Computed values

Compound  Space group  System  Method  Result
BaCaSi  Pnma  (100) surface, 8.4 Å film  DFT (r2SCAN)  mean distance to the nearest neighbour 3.070 Å; distance between the film's outermost nuclei 7.378 Å; shortest distance between two atoms 2.875 Å
Mo1 Ni4  I4/m  (1 0 1) surface, 11.9 Å film  DFT (r2SCAN)  mean distance to the nearest neighbour 2.444 Å; distance between the film's outermost nuclei 11.11 Å; shortest distance between two atoms 2.396 Å
discandium carbide  R3̄m  (112̄0) surface, 13.2 Å film  DFT (r2SCAN)  mean distance to the nearest neighbour 2.202 Å; distance between the film's outermost nuclei 11.47 Å; shortest distance between two atoms 2.125 Å
Y2Pt6Al  C2/m  (001) surface, 6.0 Å film  DFT (r2SCAN)  mean distance to the nearest neighbour 2.551 Å; distance between the film's outermost nuclei 3.601 Å; shortest distance between two atoms 2.432 Å
BaPd2Ga  P63/mmc  (10-10) surface, 11.4 Å film  DFT (r2SCAN)  mean distance to the nearest neighbour 2.713 Å; distance between the film's outermost nuclei 10.17 Å; shortest distance between two atoms 2.528 Å
Pt2 Te1  P6₃/mmc  (112̄0) surface, 7.8 Å film  DFT (r2SCAN)  mean distance to the nearest neighbour 2.599 Å; distance between the film's outermost nuclei 6.116 Å; shortest distance between two atoms 2.540 Å
Gd1 Rh1 Si1  Pnma  (1 1 0) surface, 3.7 Å film  DFT-PBEsol  mean distance to the nearest neighbour 2.460 Å; distance between the film's outermost nuclei 2.712 Å; shortest distance between two atoms 2.275 Å
Cl1 O3 Sc1 Sr2  P4/nmm  (1 0 0) surface, 6.1 Å film  hybrid DFT (HSE06)  mean distance to the nearest neighbour 2.269 Å; distance between the film's outermost nuclei 4.285 Å; shortest distance between two atoms 1.963 Å
ScSnO2  R-3m  (11-20) surface, 9.6 Å film  DFT (r2SCAN)  mean distance to the nearest neighbour 2.085 Å; distance between the film's outermost nuclei 7.841 Å; shortest distance between two atoms 1.990 Å
Al2 Ge2 Sr3  Immm  (0 1 0) surface, 4.8 Å film  DFT (r2SCAN)  mean distance to the nearest neighbour 2.772 Å; distance between the film's outermost nuclei 4.248 Å; shortest distance between two atoms 2.517 Å
In1 S2 Te1  R3̄m  (112̄0) surface, 7.5 Å film  DFT (r2SCAN)  mean distance to the nearest neighbour 2.563 Å; distance between the film's outermost nuclei 6.074 Å; shortest distance between two atoms 2.477 Å
FePd3Au  C2/c  (001) surface, 4.5 Å film  DFT-PBEsol  mean distance to the nearest neighbour 2.610 Å; distance between the film's outermost nuclei 2.527 Å; shortest distance between two atoms 2.553 Å
In2 Rh2 Zn1  P4/mbm  (1 0 0) surface, 9.8 Å film  DFT (r2SCAN)  mean distance to the nearest neighbour 2.569 Å; distance between the film's outermost nuclei 8.645 Å; shortest distance between two atoms 2.457 Å
Ba3SrCa2  P4/mmm  (110) surface, 9.9 Å film  DFT (r2SCAN)  mean distance to the nearest neighbour 4.053 Å
Cr3 V1  Cmcm  (0 0 1) surface, 8.1 Å film  DFT (r2SCAN)  mean distance to the nearest neighbour 2.401 Å; distance between the film's outermost nuclei 6.077 Å; shortest distance between two atoms 2.371 Å
In2 Ni1  Fddd  (0 1 0) surface, 4.7 Å film  DFT (r2SCAN)  mean distance to the nearest neighbour 2.521 Å; distance between the film's outermost nuclei 3.770 Å; shortest distance between two atoms 2.358 Å